{"compound": "Cu (111), bare", "system": "iodoethane adsorbed, supercell area of 0.88 nm²", "method": "RPBE//r2SCAN+rVV10", "remark": "not checked against measurements", "molecular adsorption energy (negative if bound) [eV]": 0.19}
{"compound": "amorphous Si3N4 with 4.3 NH2 and 4.3 NH per nm²", "system": "HfCl4 adsorbed on a full inhibitor layer of methanesulfonic acid (bound by MeSO3H + NH2* → CH3SO3* + NH3; 3.4 per nm²), less one molecule per cell,, 1.16 nm² cell", "method": "ωB97M-V//r2SCAN+rVV10", "remark": "not checked against measurements; a better pose may have been missed; one patch of a glass that a learned potential made; the slab has a lower form", "molecular adsorption energy (negative if bound) [eV]": -1.31}
{"compound": "Mo (110), bare", "system": "MoO2Cl2 adsorbed on a full inhibitor layer of HCOOH (bound by HCOOH → CHO2* + ½ H2; 7.2 per nm²), less one molecule per cell,, supercell area of 1.54 nm²", "method": "r2SCAN+rVV10", "remark": "not checked against measurements", "molecular adsorption energy (negative if bound) [eV]": -2.23}
{"compound": "Ru (0001), bare", "system": "H2O adsorbed on a full inhibitor layer of hexamethyldisilazane (bound by SiMe3(NHSiMe3) → Si2C6H18N* + ½ H2; 1.9 per nm²), supercell area of 1.57 nm²", "method": "optB88-vdW//r2SCAN+rVV10", "remark": "r2SCAN+rVV10 missed its lab check on layers' densities and losses", "molecular adsorption energy (negative if bound) [eV]": -0.49}
{"compound": "non-crystalline SiO2 with 4.1 surface OH groups per square nanometer", "system": "tris(dimethylamino)silane adsorbed on a full inhibitor layer of (dimethylamino)trimethylsilane (bound by SiMe3(NMe2) + H* → SiC3H9* + C2H7N; 2.8 per nm²), less one molecule per cell,, supercell area of 1.45 nm²", "method": "rev-vdW-DF2//r2SCAN+rVV10", "remark": "not checked against measurements; one patch of a glass that a learned potential made; the slab has a lower form", "molecular adsorption energy (negative if bound) [eV]": -0.63}
{"compound": "TiN(111) surface with a full O monolayer at bulk-continuation N sites, one in three O present as O-H", "system": "butanal adsorbed, supercell area of 0.93 nm²", "method": "optB88-vdW//r2SCAN+rVV10", "remark": "not checked against measurements", "molecular adsorption energy (negative if bound) [eV]": -0.85}
{"compound": "non-crystalline Al2O3 with 7.2 surface OH groups per square nanometer", "system": "H2O adsorbed on a full inhibitor layer of butylphosphonic acid (bound by BuPO3H2 + OH* → PC4H10O3* + H2O; 5.4 per nm²), supercell area of 1.11 nm²", "method": "r2SCAN+rVV10", "remark": "this method missed its lab check on layers' densities and losses; one patch of a glass that a learned potential made; the reference surface relaxed to a lower form; the slab has a lower form", "molecular adsorption energy (negative if bound) [eV]": -0.51}
{"compound": "non-crystalline HfO2 with 6.7 surface OH groups per square nanometer", "system": "MoO2Br2 adsorbed, supercell area of 1.19 nm²", "method": "optB88-vdW//r2SCAN+rVV10", "remark": "not checked against measurements; one patch of a glass that a learned potential made", "molecular adsorption energy (negative if bound) [eV]": -1.77}
{"compound": "Cu2O(100) slab with 5.6 bridge-bonded OH per nm² (native Cu oxide model)", "system": "Mo(CO)6 adsorbed, supercell area of 1.43 nm²", "method": "optB88-vdW//r2SCAN+rVV10", "remark": "not checked against measurements", "molecular adsorption energy (negative if bound) [eV]": -0.58}
{"compound": "clean C54-TiSi2(001)", "system": "Mo(C6H6)2 adsorbed, supercell area of 1.57 nm²", "method": "optB88-vdW//r2SCAN+rVV10", "remark": "not checked against measurements; a lower, reacted state exists; a structure isn't fully relaxed; the slab has a lower form", "molecular adsorption energy (negative if bound) [eV]": -0.96}
{"compound": "amorphous MoO3 slab with a surface OH density of 4.1 per nm², modeling the native oxide on molybdenum", "system": "MoO2Cl2 adsorbed on a full inhibitor layer of 3-hexyne (bound by hexyne + H* → C6H11*; 2.7 per nm²), less one molecule per cell,, supercell area of 1.46 nm²", "method": "r2SCAN+rVV10", "remark": "not checked against measurements; one patch of a glass that a learned potential made", "molecular adsorption energy (negative if bound) [eV]": -0.72}
{"compound": "W (110), bare", "system": "tetrakis(dimethylamido)molybdenum adsorbed on a full inhibitor layer of acetylacetone (enol) (bound by Hacac → C5H7O2* + ½ H2; 2.7 per nm²), supercell area of 1.48 nm²", "method": "r2SCAN+rVV10", "remark": "not checked against measurements", "molecular adsorption energy (negative if bound) [eV]": -0.73}
{"compound": "Co (0001), bare", "system": "HfCl4 adsorbed on a full inhibitor layer of 3-hexyne (bound by hexyne → C6H9* + ½ H2; 3.4 per nm²), supercell area of 1.47 nm²", "method": "rev-vdW-DF2//r2SCAN+rVV10", "remark": "not checked against measurements", "molecular adsorption energy (negative if bound) [eV]": -0.36}
{"compound": "Si0.5Ge0.5(100), with OH on each dimer's Si and H on its Ge, on alternate sides of the row", "system": "aniline adsorbed, supercell area of 1.22 nm²", "method": "HSE06-D3(BJ)//r2SCAN+rVV10", "remark": "not checked against measurements; one random arrangement of the alloy", "molecular adsorption energy (negative if bound) [eV]": -0.83}
{"compound": "non-crystalline TiO2 with 4.1 surface OH groups per square nanometer", "system": "dicarbonyl(methylcyclopentadienyl)(nitrosyl)molybdenum adsorbed, supercell area of 1.46 nm²", "method": "r2SCAN+rVV10", "remark": "not checked against measurements; one patch of a glass that a learned potential made", "molecular adsorption energy (negative if bound) [eV]": -1.01}
{"compound": "hydroxylated monoclinic ZrO2(-111), with 4.5 bridging OH per nm²", "system": "bis(dimethylamino)dimethylsilane adsorbed, 1.33 nm² cell", "method": "rev-vdW-DF2//r2SCAN+rVV10", "remark": "not checked against measurements; includes a rearrangement of the surface", "molecular adsorption energy (negative if bound) [eV]": -1.29}